formula & space group & case & theory & remark & result \\
\hline
Cd2Zn4S2TeSe3 & Cm & - & r²SCAN & - & electron effective mass m* 0.13 m₀ \\
Zn$_2$MgSe$_3$ & I-4m2 & Cu at the Mg position, with 20% copper & PBEsol+D3 & doubtful: the moment doesn't fit the electron count, so bands are partly filled on this k-mesh & total spin moment m$_s$ of the cell 0.741 μ_B; highest spin moment of any atom 0.211 μ_B \\
Cu$_3$La$_4$S$_4$O$_4$ & Fmm2 & neutral Cu vacancy defect (site 2 of 2), supercell of 30 atoms & PBEsol & doubtful: it relaxed to a cell whose proportions differ from the given one's by over 8% & electronic DOS in a window of about ±0.4 eV centered on the Fermi energy 0.459 states/eV per atom \\
Li$_3$PSSe$_3$ & Cm & - & EV93 & - & direction-averaged hole mass m$_h$ (harmonic mean) 1.258 m₀ \\
BiSO (1 0 0) & I4/mmm & 3.9 Å thick layer & r²SCAN & - & ionization energy 5.4 eV \\
Mg$_2$SiO$_4$ (0 1 0) & Fddd & 9.3 Å thick layer & optB88-vdW & doubtful: it includes the strain energy of another functional's geometry & surface formation energy 1.1 J/m2 \\
SnBe$_3$Ru$_8$Cr$_4$ & Pm-3m & - & r²SCAN & - & volume 13 Å^3/atom \\
RuSr$_2$H$_6$ & Fm-3m & - & TPSS & doubtful: it includes the strain energy of another functional's geometry & E$_f$ -0.6 eV atom⁻¹ \\
CrMoAs$_4$ & Cm & - & r²SCAN & - & E$_f$ -0.1 eV atom⁻¹ \\
Al$_2$TaSr$_3$O$_9$ & P-3m1 & Ca at the Sr position (site 2 of 2), site fraction 1/9 & PBEsol & - & electronic DOS in a window of about ±0.4 eV centered on the Fermi energy 0.347 states/eV per atom \\
InPdZr$_6$ & Pm-3 & Pb at the In position, site fraction 1/4 & PBEsol & - & substitutional energy 0.1 eV \\
ScBr$_3$ & - & Te at the Br position in a sheet, site fraction 1/24 & sX-LDA & - & conduction band minimum below the vacuum level 5.6 eV \\